According to r2SCAN meta-GGA, LaAuO₃(010) (Pbcm) (outermost layer LaO₂, subsurface Au) has an outer atoms move out from slab middle (La) of -0.21 Å and an outer atoms move out from slab middle (O) of -0.02 Å.
At the r2SCAN+U level, BaV₃O₈(101̄) (P2₁/m) (outermost layer O, subsurface V, O, 2 O and VO₂) shows a moment within spheres of topmost atoms (V) of 0.55 μB.
According to r2SCAN with HSE06 band edges, a nitrogen vacancy in β-Ca₃Al₂N₄ (site 8f at 0.16 0.07 0.58) (remark: further charges may be stable) has a zero phonon line (electron capture at charge +2) of 2.60 eV, a relaxation energy (electron capture at charge +2) of 0.79 eV, a mean phonon energy (electron capture at charge +2) of 55 meV, a lower bound on the Huang Rhys factor (electron capture at charge +2) of 14.4, a classical barrier to nonradiative capture (electron capture at charge +2) of 1.05 eV and an emission peak if radiative (electron capture at charge +2) of 1.81 eV.
According to r2SCAN meta-GGA, α-cristobalite SiO₂(100) (P4₁2₁2) (outermost layer O, subsurface Si, from the bulk band edges) has an ionization potential of 9.37 eV. When SiO2 (amorphous) is measured, the ionisation energy is 9.4 eV.
At the r2SCAN+rVV10 level, a disordered solid solution of MoₓW₁₋ₓSe₂ (x = 0.361) (P6₃/mmc) shows a formation energy of -0.67 eV/atom.
At the r2SCAN meta-GGA level, Ti₂Mo₂Ru(001) (I4/mmm) (outermost layer half a plane of Ru, subsurface Ti) shows a surface energy of 2.91 J/m2.
At the r2SCAN+rVV10 with HSE06 band edges level, a tellurium vacancy in AgZnGaTe₃ (Cm) (site 2a at 0.5 0 0.73, in the growth that favours it most) shows a formation energy with Fermi level at valence band top (charge +2) of 2.21 eV, a formation energy with Fermi level at valence band top (charge +1) of 2.54 eV, a formation energy with Fermi level at valence band top (charge 0) of 1.77 eV, a formation energy with Fermi level at valence band top (charge -1) of 2.35 eV and a formation energy with Fermi level at valence band top (charge -2) of 3.10 eV.
According to r2SCAN meta-GGA, Sr₂Ti₂Sb₂OF₂ (I4/mmm) has a states at Fermi level with spin-orbit coupling of 0.02 per eV per atom.
At the r2SCAN meta-GGA level, Co₇Ni₃(100) (Amm2) (outermost layer Co₃Ni₂, subsurface Co₄Ni and, on the other side, outermost layer Co₄Ni, subsurface Co₃Ni₂) shows a mean surface energy of 2.55 J/m² and a mean tensile surface stress averaged over directions of 1.6 N/m.
According to r2SCAN with HSE06 band edges, dysprosium at the scandium position in ScWN₃ (P2₁/m) (remark: 4f levels left out) has a transition level above valence band (+1/0) of 0.04 eV and a transition level below conduction band (+1/0) of 2.55 eV.
According to r2SCAN with HSE06 band edges, a tantalum vacancy in Ta₂Pt₃Se₈ (Pbam) (in the growth that favours it most) has a formation energy with Fermi level in mid gap of 3.28 eV.
At the HSE06 hybrid DFT level, O on N's site in Y2ScN3 (P-3m1) (site 1b at 0 0 0.5) (remark: further charges may be stable) shows a transition level above valence band (+1/0) of 0.99 eV and a transition level below conduction band (+1/0) of 0.00 eV.
At the HSE06 hybrid DFT level, Te on Sb's site in CaSb10O10S6 (C2/c) (site 8f at 0.23 0.41 0.13) (remark: The perfect crystal gains by a distortion that a defect or a carrier set off in another calculation, so it is probably unstable at 0 K, and these numbers are for the undistorted form) shows a transition level above valence band (+1/-1) of 1.21 eV and a transition level below conduction band (+1/-1) of 1.29 eV.
According to r2SCAN with HSE06 band edges, a copper interstitial in AgCu₂PSe₄ (I4̄2m) (in the growth that favours it most) (remark: further charges may be stable) has a formation energy with Fermi level in mid gap of 1.27 eV.
According to HSE06 hybrid DFT, molybdenum at the tungsten position neighboring interstitial hydrogen in 2H-WSe₂ (remark: shallow levels aren't counted) has a highest stable charge of 1 e and a lowest stable charge of 0 e.
According to r2SCAN+rVV10 with HSE06 band edges, tin at the antimony position in Ca₂Sb (I4/mmm) (in the growth that favours it most) (remark: further charges may be stable) has a formation energy with Fermi level at valence band top (charge -1) of 0.76 eV.